Simulation summary

ordered In0.75Ga0.25As (P-43m) was studied in GGA-PBE, where its density equals 5.274 g/cm³, its mean distance to the nearest neighbour equals 2.581 Å, its lattice constant a equals 6.080 Å and its mean distance from the As site to its 4 nearest neighbours equals 2.634 Å.
Within GGA-PBE, MnZnCo4S8 (F-43m) is found to have a density of 4.564 g/cm³, a mean distance to the nearest neighbour of 2.277 Å, a lattice constant a of 9.624 Å and a mean distance from the Mn site to its 4 nearest neighbours of 2.331 Å.
Within r²SCAN, spinel Y2CdS4 (Fd-3m) (+3% biaxial strain in the (001) plane) is found to have a density of 3.833 g/cm³, a mean distance to the nearest neighbour of 2.637 Å, a shortest distance from S to its first shell of neighbours of 2.600 Å, a longest distance from S to its first shell of neighbours of 2.768 Å and a strain normal to the (001) plane of -3.955 %. In experiments on unstrained Y2CdS4 (spinel, Fd-3m), the density is 3.94 g/cm³ (calculated from X-ray cell).
Within r²SCAN, GeZr2SiO8 (Cmmm) (Cmm2 site ordering, fraction of unlike pairs = 80%) is found to have a density of 5.321 g/cm³ and a mean distance to the nearest neighbour of 1.871 Å.
ordered TaSi0.5Ge0.5 (Pmmm) was studied in GGA-PBE, where its density equals 11.68 g/cm³, its mean distance to the nearest neighbour equals 2.626 Å, its lattice constant a equals 3.561 Å, its lattice constant b equals 3.861 Å, its lattice constant c equals 4.785 Å and its mean distance from the Ta site to its 12 nearest neighbours equals 2.894 Å.
Within GGA-PBE, manganese aluminum boride MAB phase (Cmmm) (spins antiparallel between neighbouring (100) planes) is found to have a density of 5.833 g/cm³ and a mean distance to the nearest neighbour of 2.006 Å.
Within r²SCAN, RuAs (P63/mmc) is found to have a density of 9.206 g/cm³, a mean distance to the nearest neighbour of 2.515 Å, a lattice constant a of 3.629 Å, a lattice constant c of 5.566 Å and a shortest distance from Ru to another atom of 2.515 Å.
FeCoPt2 (Fm-3m) was studied in GGA-PBEsol (remark: not the ground state), where its density equals 15.73 g/cm³, its mean distance to the nearest neighbour equals 2.587 Å, its lattice constant a equals 5.974 Å and its mean distance from the Pt site to its 8 nearest neighbours equals 2.587 Å.
Within GGA-PBE, MgCoO2 (Ama2) is found to have a density of 3.802 g/cm³, a mean distance to the nearest neighbour of 1.955 Å, a lattice constant a of 6.498 Å, a lattice constant b of 7.870 Å, a lattice constant c of 7.874 Å and a mean distance from the Co site to its 4 nearest neighbours of 1.992 Å.
Within GGA-PBE, Ge2CdZnO4 (Cm) is found to have a density of 5.058 g/cm³, a mean distance to the nearest neighbour of 1.972 Å, a lattice constant a of 12.51 Å, a lattice constant b of 3.204 Å, a lattice constant c of 6.685 Å and a β of the conventional cell of 108.4 °.
FeGe2Te2Se (P1) was studied in GGA-PBEsol (remark: not the ground state), where its density equals 6.611 g/cm³, its mean distance to the nearest neighbour equals 2.617 Å, its lattice constant a equals 6.869 Å, its lattice constant b equals 6.895 Å, its lattice constant c equals 7.017 Å and its mean distance from the Fe site to its 6 nearest neighbours equals 2.744 Å.
Within GGA-PBE, ScOH (Fddd) is found to have a density of 3.021 g/cm³, a mean distance to the nearest neighbour of 2.063 Å, a lattice constant a of 6.814 Å, a lattice constant b of 8.042 Å, a lattice constant c of 9.944 Å and a mean distance from the Sc site to its 6 nearest neighbours of 2.082 Å.
Within PBE+D3(BJ), NbSTe (R3m) is found to have a density of 6.470 g/cm³, a mean distance to the nearest neighbour of 2.570 Å, a lattice constant a of 3.459 Å, a lattice constant c of 18.76 Å and a mean distance from the Nb site to its 6 nearest neighbours of 2.627 Å.
LuAuSn (F-43m) (-1.6% strain applied along the [001] axis) was studied in GGA-PBE, where its density equals 11.16 g/cm³, its mean distance to the nearest neighbour equals 2.873 Å, its shortest distance from Sn to its first shell of neighbours equals 2.873 Å, its longest distance from Sn to its first shell of neighbours equals 2.873 Å and its mean transverse strain equals 0.529 %.
In3PAsSb (P3m1) was studied in GGA-PBE, where its density equals 5.152 g/cm³, its mean distance to the nearest neighbour equals 2.665 Å, its lattice constant a equals 4.426 Å, its lattice constant c equals 10.87 Å and its mean distance from the In site to its 4 nearest neighbours equals 2.715 Å.
Within GGA-PBEsol, L10 FePd (P4/mmm) (spins alternating (110) planes) is found to have a density of 10.15 g/cm³ and a mean distance to the nearest neighbour of 2.623 Å.
Within GGA-PBEsol, PtCu5 (C2/m) is found to have a density of 11.74 g/cm³, a mean distance to the nearest neighbour of 2.513 Å, a lattice constant a of 13.05 Å, a lattice constant b of 2.669 Å, a lattice constant c of 4.365 Å and a β of the conventional cell of 107.4 °.
Within GGA-PBEsol, ordered Mg0.5Cd0.5Te (P-4m2) is found to have a density of 4.809 g/cm³, a mean distance to the nearest neighbour of 2.794 Å, a lattice constant a of 4.582 Å, a lattice constant c of 6.444 Å and a mean distance from the Cd site to its 4 nearest neighbours of 2.815 Å.
SbGaAlP3 (Imm2) was studied in GGA-PBE, where its density equals 3.593 g/cm³, its mean distance to the nearest neighbour equals 2.449 Å, its lattice constant a equals 3.968 Å, its lattice constant b equals 3.980 Å, its lattice constant c equals 18.22 Å and its mean distance from the Sb site to its 4 nearest neighbours equals 2.733 Å.
WAsBr (P-6m2) was studied in PBE+D3(BJ), where its density equals 9.595 g/cm³, its mean distance to the nearest neighbour equals 2.601 Å, its lattice constant a equals 3.201 Å and its lattice constant c equals 26.43 Å.
Within GGA-PBE, ordered Ta0.25Nb0.75C (Cmmm) is found to have a density of 9.363 g/cm³, a mean distance to the nearest neighbour of 2.236 Å, a lattice constant a of 6.341 Å, a lattice constant b of 8.969 Å, a lattice constant c of 3.166 Å and a mean distance from the C site to its 6 nearest neighbours of 2.241 Å.
Within GGA-PBEsol, NiAuZn2Ge2 (R3m) is found to have a density of 8.960 g/cm³, a mean distance to the nearest neighbour of 2.419 Å, a lattice constant a of 4.046 Å, a lattice constant c of 20.86 Å and a mean distance from the Ni site to its 8 nearest neighbours of 2.423 Å.
Within GGA-PBEsol, Pb2SnHfS6 (Amm2) is found to have a density of 6.016 g/cm³, a mean distance to the nearest neighbour of 2.498 Å, a lattice constant a of 9.997 Å, a lattice constant b of 7.038 Å, a lattice constant c of 7.093 Å and a mean distance from the Hf site to its 4 nearest neighbours of 2.459 Å.
MnFePt6 (Fm-3m) was studied in GGA-PBE, where its density equals 17.68 g/cm³, its mean distance to the nearest neighbour equals 2.771 Å, its lattice constant a equals 7.837 Å and its mean distance from the Pt site to its 12 nearest neighbours equals 2.771 Å.
4H-silicon carbide (P63mc symmetry prior to optimization) was studied in GGA-PBE, where its density equals 3.157 g/cm³, its mean distance to the nearest neighbour equals 1.897 Å, its lattice constant a equals 3.099 Å, its lattice constant c equals 10.14 Å and its shortest distance from Si to another atom equals 1.896 Å. In the lab, SiC (P63mc) shows a density of 3.16 g/cm³ (4H) and a = 3.08 Å (4H, may contain about 1 at% Al, X-ray diffraction).
LaTaO4 (P21) was studied in GGA-PBEsol, where its density equals 8.529 g/cm³, its mean distance to the nearest neighbour equals 2.057 Å, its lattice constant a equals 5.265 Å, its lattice constant b equals 5.210 Å, its lattice constant c equals 5.465 Å and its β of the conventional cell equals 94.32 °.
Within GGA-PBE, fcc titanium is found to have a density of 4.598 g/cm³, a mean distance to the nearest neighbour of 2.902 Å, a lattice constant a of 4.105 Å and a mean distance from the Ti site to its 12 nearest neighbours of 2.902 Å. When Ti (fcc, Fm-3m) is measured, a = 4.116 Å (film, nanostructure, nanocrystalline, ECR plasma sputtered on NaCl, X-ray and electron diffraction). When Ti (phase not stated) is measured, the density is 4510 kg/m³, or 4.51 g/cm³ (100 K).
Within GGA-PBE, InAlPAs (P3m1) is found to have a density of 4.133 g/cm³, a mean distance to the nearest neighbour of 2.501 Å, a lattice constant a of 4.108 Å, a lattice constant c of 6.808 Å and a mean distance from the As site to its 4 nearest neighbours of 2.567 Å.
Within GGA-PBE, CuNi2O3 (I4/mmm) is found to have a density of 6.713 g/cm³ and a mean distance to the nearest neighbour of 2.060 Å.
Within GGA-PBEsol, Bi2ScAlO6 (P4/mmm) is found to have a density of 8.247 g/cm³, a mean distance to the nearest neighbour of 2.060 Å, a lattice constant a of 3.915 Å, a lattice constant c of 7.696 Å and a mean distance from the Bi site to its 12 nearest neighbours of 2.753 Å.
Within GGA-PBE, Mo6GaAs (Pm-3) ((001) plane strained biaxially by +2%) is found to have a density of 9.545 g/cm³, a mean distance to the nearest neighbour of 2.563 Å, a shortest distance from Mo to its first shell of neighbours of 2.447 Å, a longest distance from Mo to its first shell of neighbours of 3.083 Å and a strain normal to the (001) plane of -1.301 %.
Ag3Cu3Al2 (R-3m) was studied in GGA-PBE, where its density equals 7.866 g/cm³, its mean distance to the nearest neighbour equals 2.567 Å, its lattice constant a equals 4.341 Å, its lattice constant c equals 22.05 Å and its mean distance from the Ag site to its 8 nearest neighbours equals 2.739 Å.